Calculated properties

| formula | symmetry | case | theory | remark | result |
|---|---|---|---|---|---|
| boron nitride | F4̄3m | Mn(B) center, total magnetic moment 1 μB for q = +1 and 2 μB for q = 0, metastable configuration at q = 0 | HSE06 | a lower electronic state was found; such barriers missed their lab check, and real ones can be far lower | Eb,p (classical, CC diagram, q = 0 before capture) 1.14 eV; Marcus barrier for hole capture in charge state 0 1.04 eV |
| HZO | Pc | (La(Hf)–Al(Zr)) defect complex, polar orthorhombic phase, Hf and Zr in alternate (001) planes, charge -1, spin 1/2, about C1 symmetry, nucleus: La with 8 O at 2.32 to 2.77 Å, part of the defect, 2.49 Å from the atom with the most spin | r²SCAN on HSE06 geometries | this charge is never the stable one | spin density integrated over the atom's Voronoi cell 0.013 electrons |
| gaseous SiHBrI2 | - | - | ωB97X-D3(BJ) | - | μ_tot 0.58 D |
| In-Ga-Zn oxide (amorphous, 2:1:3 metal atomic ratio) | - | O atom (bonded to 4 Zn; 3.06 Å from the defect) at an O vacancy holding two H (charge +2; as one H on metal and a hydroxyl; the missing O was bonded to 1 Ga and 3 Zn; nearest metals Zn at 1.9 Å, Zn at 2.0 Å, Zn at 2.3 Å, Ga at 3.1 Å and Zn at 3.4 Å) | r2SCAN | such values missed their lab check; a learned potential made the glass | NQCC C_Q for ¹⁷O -2.47 MHz; quadrupolar asymmetry 0.59 |
| In-Ga-Zn oxide (amorphous, 1:3:6 metal atomic ratio) | - | O atom (bonded to 2 Ga and 1 Zn; 3.30 Å from the defect) at an O vacancy holding one H (charge -1; as H on metal; the missing O was bonded to 1 Ga and 3 Zn; nearest metals Zn at 1.5 Å, Ga at 1.7 Å, Zn at 2.0 Å, Zn at 2.3 Å and Ga at 3.4 Å) | r2SCAN | such values missed their lab check; a learned potential made the glass; metals trap two of the electrons, and in HSE06 such forms are almost never as stable as charge +1 | NQCC C_Q for ¹⁷O 5.66 MHz; quadrupolar asymmetry 0.37 |
| a shorted capacitor of tetragonal (P42/nmc) HfO2 (100) between N-ended TiN(111) electrodes | - | 8 cation planes thick, clamped to the polar phase's lattice, pseudocubic indices, fourfold axis in the plane along the polar phase's long axis, rock-salt TiN strained to fit the film, abrupt single-domain model | r²SCAN+rVV10 | not checked against measurements; an electrode reconstructed | strength of the electric field in the film perpendicular to its plane 0.4 MV/cm |
| magnesium oxide | - | Co(Mg) center, charge 0, spin 3/2, about D2h symmetry, nucleus: Mg with 6 O at 2.09 to 2.10 Å, 4.21 Å from the atom with the most spin, mean of 6 alike | HSE06 | the isotropic part lacks core polarization | ²⁵Mg A-tensor eigenvalue closest to zero -0.44 MHz; principal value of A(²⁵Mg) with the second-largest magnitude -0.44 MHz; ²⁵Mg principal hyperfine coupling constant of largest magnitude -0.76 MHz |
| O vacancy in amorphous In-Ga-Sn-Zn oxide (In:Ga:Sn:Zn = 2:1:1:2) | - | mean across 3 O positions with 2 In/1 Ga/1 Zn coordination | HSE06 | a learned potential made the glass; not checked against measurements; the RPA puts such levels lower in energy; some of its traps are shallow in r2SCAN, and may ionise in a larger cell | (2+/0) charge transition level below the CBM -0.40 eV; thermodynamic transition level ε(+2/0) measured downwards from the CBM, after any downhill hop in each charge state -0.72 eV; thermodynamic +2/0 transition level measured down from the CBM, both charges on a single site -0.37 eV |
| niobium nitride | P6̄m2 | Ni(Nb) center | optB86b-vdW on r²SCAN geometries | not checked against measurements | dissolution energy of Ni with elemental bulk Ni and Nb as reference states 3.46 eV |
| gas-phase reaction NbCp(CO)4 → Nb(CO)4 + Cp | - | - | a collision-limit estimate on PBE0-D3(BJ) with Lindemann falloff | not checked against measurements | common logarithm of an upper bound to k in s⁻¹ at 300 °C, N₂ bath gas at 100 Pa -20.7 |
| shorted capacitor of wurtzite Al0.67Sc0.33N (0001) on Pt(111) and under Zr-ended ZrN(111) | - | 8 cation planes thick, ordered alloy with zigzag chains of the rarer cation, fcc Pt and rock-salt ZrN strained to fit the film, abrupt single-domain model, polarized toward the top interface, at the interface that the polarization points toward | r²SCAN+rVV10 | not checked against measurements | areal density of contacts between nitrogen in the film and zirconium in the electrode 10.9 per nm²; closest N(film)···Zr(electrode) contact 2.76 angstrom; avg. contact length, film N to electrode Zr 2.79 angstrom; areal density of contacts between aluminum in the film and zirconium in the electrode 21.7 per nm²; closest Al(film)···Zr(electrode) contact 2.93 angstrom; avg. contact length, film Al to electrode Zr 2.94 angstrom |
| gaseous TaCl5(NCMe) | - | name: (acetonitrile)pentachlorotantalum | binary-encounter-Bethe (BEB) theory on G0W0 levels//ωB97X-D3(BJ) | not checked against measurements | electron-impact ionisation rate coefficient for Maxwellian electrons at kT = 2 eV 6.4e-16 m³/s; electron-impact ionisation rate coefficient for Maxwellian electrons at kT = 3 eV 5.9e-15 m³/s; electron-impact ionisation rate coefficient for Maxwellian electrons at kT = 5 eV 4e-14 m³/s; electron-impact ionisation rate coefficient for Maxwellian electrons at kT = 10 eV 2.1e-13 m³/s |
| lanthanum and tantalum co-doped tetragonal-phase HfO₂ (P42/nmc), at 6.25% and 6.25% of cation sites, respectively | - | 0% biaxial strain relative to the polar phase's (001) plane, lowest-energy orientation for this phase, one Hf₂₈La₂Ta₂O₆₄ SQS cell | r²SCAN+rVV10 | this method missed its lab check; the tetragonal cell is distorted, and is tetragonal only on average | film energy relative to the polar orthorhombic phase (Pca2_1) film 43.3 meV per formula unit |
| Ti transport along the Σ11 (113)/[11̄0] symmetric tilt grain boundary in face-centred cubic Cu | - | - | r2SCAN | this method missed its lab check | activation energy Q for diffusion parallel to [11̄0], incl. any defect formation 1.39 eV; activation energy Q for diffusion parallel to [332̄], incl. any defect formation 1.73 eV; activation energy in the easiest direction minus the bulk value -0.48 eV; segregation-corrected activation energy difference, Qgb + E_seg − Q_bulk (easiest direction) -0.65 eV |
| Al₃Ni₂ | P3̄m1 | vacancy-mediated Zn diffusion, substitutional on the Ni site, paired with V_Ni | RPBE on r²SCAN geometries | the same calculation in r2SCAN missed its lab check; an upper bound | activation energy of diffusion at a fixed vacancy concentration 2.51 eV |
| monoclinic HfO2 | P21/c | Sn on Hf's site next to Ti on Hf's site, charge -1, spin 1/2, about C1 symmetry, nucleus: Ti with 7 O at 2.02 to 2.28 Å, part of the defect and with the most spin | DD-PBE0 on HSE06 geometries | - | spin density integrated over the atom's Voronoi cell 0.899 electrons |